Relaxed structures from a DFT study of Si on Y's site next to interstitial O in Y2O3 (Ia-3)

They can include metastable forms, forms that only their symmetry keeps from distorting, and reference structures, such as a clean host or a free molecule. Many lattices were held, and may come from another functional. Learned potentials proposed many of the starting structures, and made any amorphous part.

A supercell with the defect (49 O, 1 Si and 31 Y atoms, charge +1), relaxed in r2SCAN:
81
Lattice="0 10.6089 0 0 0 -10.6089 -10.6089 0 0" pbc="T T T"
Y -2.657 2.314 -10.6
Y -8.019 3.034 -10.603
Y -5.303 5.286 -10.605
O -6.696 1.328 -9.741
O -3.814 3.92 -9.563
O -1.425 9.23 -9.551
O -9.114 6.723 -9.546
O -6.202 8.98 -9.42
O -1.024 1.487 -9.22
O -9.61 3.868 -9.233
O -4.239 6.786 -9.23
O -3.909 1.033 -9.108
O -6.698 4.226 -9.095
O -1.367 6.357 -9.114
O -9.08 9.61 -8.844
O -7.722 1.272 -8.692
Y -0.023 7.912 -8.262
Y -5.297 2.639 -8.248
Y -8.303 5.307 -7.958
Y -2.994 5.309 -7.962
Y -2.296 10.605 -7.946
Si -8.178 10.468 -7.769
Y -5.321 7.991 -7.715
Y -10.593 2.661 -7.631
O -9.153 0.801 -6.829
O -1.349 4.24 -6.824
O -6.711 6.459 -6.819
O -7.211 9.551 -6.804
O -3.985 9.571 -6.813
O -4.222 3.865 -6.709
O -9.592 6.761 -6.665
O -1.063 9.101 -6.661
O -6.143 1.738 -6.46
O -9.105 3.865 -6.368
O -3.829 6.696 -6.367
O -1.438 1.375 -6.349
Y -5.291 0.099 -5.338
Y -7.888 2.322 -5.283
Y -2.659 3.003 -5.327
Y -5.315 5.322 -5.337
Y -0.009 5.272 -5.294
Y -8.026 7.624 -5.318
Y -2.689 8.279 -5.307
Y -0.041 10.582 -5.231
O -3.797 1.374 -4.282
O -1.494 6.672 -4.261
O -6.81 3.949 -4.245
O -9.099 9.233 -4.236
O -6.379 6.84 -3.975
O -4.282 9.135 -3.955
O -9.565 1.491 -3.947
O -1.061 3.793 -3.933
O -6.674 1.033 -3.781
O -3.944 4.27 -3.836
O -9.227 6.363 -3.838
O -1.374 9.542 -3.79
Y -5.302 2.66 -2.984
Y -0.001 7.946 -2.968
Y -2.99 0.003 -2.671
Y -7.615 5.311 -2.659
Y -2.325 5.294 -2.659
Y -8.28 0.005 -2.628
Y -0.004 2.655 -2.319
Y -5.297 7.942 -2.345
O -1.35 1.023 -1.48
O -9.235 4.269 -1.496
O -3.932 6.333 -1.491
O -6.65 9.548 -1.538
O -4.234 1.487 -1.387
O -6.367 3.798 -1.364
O -1.052 6.795 -1.385
O -9.553 9.121 -1.307
O -1.494 3.924 -1.051
O -6.801 6.668 -1.063
O -3.747 9.202 -1.091
O -9.11 1.391 -1.033
Y -10.607 0.038 -0.008
Y -0.01 5.326 -0.009
Y -2.637 7.601 -0.006
Y -7.879 8.28 -0.002
Y -5.2 10.493 -0.024

A supercell with the defect (49 O, 1 Si and 31 Y atoms, charge +1), relaxed in HSE06:
81
Lattice="0 10.6089 0 0 0 -10.6089 -10.6089 0 0" pbc="T T T"
Y -2.661 2.313 -10.601
Y -8.017 3.036 -10.606
Y -5.302 5.289 -10.606
O -6.699 1.327 -9.714
O -3.815 3.923 -9.561
O -9.118 6.72 -9.546
O -1.42 9.231 -9.55
O -6.184 8.957 -9.439
O -1.03 1.488 -9.223
O -9.602 3.869 -9.234
O -4.233 6.779 -9.228
O -3.91 1.038 -9.109
O -6.696 4.226 -9.098
O -1.368 6.358 -9.116
O -9.077 9.594 -8.836
O -7.722 1.249 -8.709
Y -0.023 7.91 -8.263
Y -5.287 2.651 -8.244
Y -8.305 5.304 -7.96
Y -2.996 5.313 -7.961
Y -2.294 10.605 -7.949
Si -8.179 10.464 -7.77
Y -5.32 7.989 -7.718
Y -10.6 2.664 -7.632
O -9.157 0.792 -6.831
O -1.351 4.239 -6.821
O -6.711 6.458 -6.814
O -7.204 9.553 -6.816
O -3.986 9.57 -6.812
O -4.217 3.875 -6.706
O -9.589 6.752 -6.666
O -1.068 9.1 -6.662
O -6.135 1.75 -6.456
O -1.438 1.375 -6.352
O -9.112 3.859 -6.37
O -3.833 6.699 -6.366
Y -5.281 0.113 -5.337
Y -7.882 2.323 -5.283
Y -2.657 3.008 -5.325
Y -5.312 5.326 -5.333
Y -0.012 5.271 -5.295
Y -8.033 7.61 -5.313
Y -2.692 8.283 -5.307
Y -0.041 10.579 -5.234
O -3.796 1.377 -4.278
O -1.492 6.672 -4.258
O -6.808 3.949 -4.242
O -9.106 9.226 -4.237
O -6.379 6.838 -3.97
O -4.278 9.139 -3.953
O -9.564 1.485 -3.948
O -1.061 3.797 -3.932
O -6.674 1.037 -3.784
O -3.941 4.268 -3.836
O -9.228 6.361 -3.841
O -1.375 9.543 -3.792
Y -5.302 2.662 -2.985
Y -0.005 7.946 -2.971
Y -2.993 0.002 -2.669
Y -7.612 5.31 -2.657
Y -2.322 5.296 -2.657
Y -8.284 0.003 -2.632
Y -0.003 2.655 -2.319
Y -5.298 7.946 -2.342
O -1.353 1.028 -1.478
O -9.233 4.266 -1.493
O -3.931 6.339 -1.489
O -6.654 9.549 -1.538
O -4.235 1.484 -1.387
O -6.365 3.804 -1.365
O -1.053 6.794 -1.383
O -9.553 9.126 -1.311
O -1.49 3.924 -1.053
O -6.798 6.668 -1.066
O -3.749 9.206 -1.087
O -9.113 1.392 -1.038
Y -0.004 0.042 -0.016
Y -0.01 5.325 -0.008
Y -2.638 7.6 -0.007
Y -7.876 8.278 -0.005
Y -5.205 10.493 -0.023

A supercell with the defect (49 O, 1 Si and 31 Y atoms, charge +1), relaxed in PBEsol:
81
Lattice="0 10.6089 0 0 0 -10.6089 -10.6089 0 0" pbc="T T T"
Y -2.66 2.309 -10.601
Y -8.02 3.039 -10.606
Y -5.302 5.287 -10.606
O -6.689 1.337 -9.746
O -3.82 3.92 -9.56
O -9.123 6.72 -9.544
O -1.425 9.23 -9.548
O -6.207 8.978 -9.42
O -1.032 1.485 -9.22
O -9.605 3.871 -9.231
O -4.237 6.781 -9.227
O -3.909 1.037 -9.114
O -6.699 4.225 -9.103
O -1.371 6.358 -9.119
O -9.086 9.597 -8.852
O -7.713 1.274 -8.703
Y -5.295 2.643 -8.254
Y -0.026 7.91 -8.266
Y -8.307 5.306 -7.959
Y -3 5.31 -7.962
Y -2.293 10.606 -7.948
Si -8.168 10.459 -7.772
Y -5.321 7.988 -7.71
Y -10.599 2.665 -7.628
O -9.151 0.809 -6.829
O -1.352 4.239 -6.817
O -6.711 6.457 -6.809
O -7.202 9.535 -6.793
O -3.986 9.568 -6.807
O -4.218 3.867 -6.708
O -9.588 6.756 -6.666
O -1.069 9.107 -6.664
O -6.143 1.739 -6.46
O -1.435 1.376 -6.351
O -9.114 3.865 -6.37
O -3.834 6.697 -6.37
Y -5.285 0.109 -5.334
Y -7.883 2.322 -5.281
Y -2.657 3.01 -5.325
Y -5.311 5.323 -5.335
Y -0.01 5.274 -5.295
Y -8.03 7.611 -5.311
Y -2.69 8.286 -5.309
Y -0.04 10.579 -5.234
O -3.804 1.378 -4.279
O -1.486 6.675 -4.257
O -6.8 3.945 -4.242
O -9.111 9.227 -4.231
O -6.38 6.828 -3.969
O -4.275 9.14 -3.951
O -9.562 1.482 -3.946
O -1.061 3.802 -3.931
O -6.675 1.038 -3.783
O -3.938 4.267 -3.84
O -9.225 6.364 -3.842
O -1.377 9.541 -3.798
Y -5.3 2.662 -2.987
Y -0.004 7.947 -2.974
Y -2.995 0 -2.671
Y -7.607 5.31 -2.657
Y -2.316 5.295 -2.658
Y -8.288 0.004 -2.63
Y -0.003 2.656 -2.315
Y -5.296 7.942 -2.341
O -1.354 1.027 -1.475
O -9.232 4.267 -1.491
O -3.928 6.336 -1.484
O -6.653 9.543 -1.535
O -4.231 1.479 -1.389
O -6.366 3.81 -1.368
O -1.054 6.791 -1.385
O -9.552 9.128 -1.31
O -1.485 3.922 -1.054
O -6.792 6.671 -1.066
O -3.754 9.2 -1.093
O -9.12 1.394 -1.039
Y -0.004 0.042 -0.013
Y -0.01 5.325 -0.008
Y -2.638 7.596 -0.007
Y -7.879 8.28 -0.007
Y -5.203 10.49 -0.025

A supercell with the defect (49 O, 1 Si and 31 Y atoms, charge +1), relaxed in RPBE:
81
Lattice="0 10.6089 0 0 0 -10.6089 -10.6089 0 0" pbc="T T T"
Y -2.659 2.314 -10.599
Y -5.302 5.286 -10.607
O -6.7 1.336 -9.768
O -3.809 3.924 -9.569
O -9.112 6.717 -9.551
O -1.438 9.233 -9.553
O -6.212 8.986 -9.409
O -1.024 1.495 -9.222
O -9.615 3.861 -9.237
O -4.243 6.793 -9.232
O -3.914 1.029 -9.099
O -6.695 4.234 -9.092
O -1.367 6.351 -9.108
O -9.088 9.597 -8.845
O -7.722 1.277 -8.695
Y -5.3 2.638 -8.251
Y -0.027 7.91 -8.26
Y -8.302 5.307 -7.959
Y -2.995 5.308 -7.963
Y -2.299 10.605 -7.943
Si -8.171 10.457 -7.766
Y -5.32 7.989 -7.712
Y -10.594 2.662 -7.63
O -9.158 0.803 -6.826
O -1.346 4.245 -6.831
O -6.708 6.454 -6.824
O -7.205 9.54 -6.779
O -3.99 9.573 -6.819
O -4.225 3.858 -6.71
O -9.594 6.769 -6.661
O -1.062 9.094 -6.656
O -6.14 1.741 -6.457
O -9.1 3.868 -6.365
O -3.822 6.691 -6.363
O -1.447 1.372 -6.343
Y -5.295 0.095 -5.337
Y -7.887 2.323 -5.281
Y -2.659 3.003 -5.328
Y -5.315 5.321 -5.339
Y -0.007 5.273 -5.293
Y -8.024 7.627 -5.317
Y -2.689 8.277 -5.306
Y -0.044 10.582 -5.225
O -3.792 1.37 -4.288
O -6.815 3.952 -4.25
O -1.497 6.669 -4.265
O -9.093 9.237 -4.234
O -6.372 6.848 -3.98
O -4.286 9.126 -3.958
O -9.57 1.498 -3.948
O -1.057 3.787 -3.937
O -6.672 1.029 -3.771
O -3.946 4.273 -3.831
O -9.226 6.362 -3.833
O -1.373 9.544 -3.781
Y -5.301 2.66 -2.983
Y 0.001 7.947 -2.966
Y -2.992 0.003 -2.672
Y -7.613 5.314 -2.662
Y -2.324 5.294 -2.66
Y -8.28 0.006 -2.624
Y -0.005 2.655 -2.321
Y -5.296 7.941 -2.347
O -1.35 1.018 -1.487
O -9.238 4.278 -1.509
O -3.933 6.329 -1.498
O -6.646 9.551 -1.542
O -4.239 1.492 -1.383
O -6.36 3.797 -1.366
O -1.048 6.803 -1.382
O -9.559 9.114 -1.301
O -6.805 6.666 -1.059
O -3.738 9.204 -1.088
O -9.109 1.392 -1.032
O -1.499 3.926 -1.047
Y -0.002 0.04 -0.009
Y -8.021 3.043 -0.004
Y -0.01 5.327 -0.009
Y -2.636 7.602 -0.006
Y -7.881 8.278 -0.002
Y -5.196 10.487 -0.02
